Calculated properties

When a N(i) center in monoclinic HfO2 (P21/c, No. 14) (net spin 0 μB at charge +3 and 1 μB at charge +2) is calculated with r2SCAN (remark: a lower electronic state was found; the host also self-traps holes; such energies were too low in their lab check), the vertical photoionization energy (hole release from charge +3) is 1.44 eV.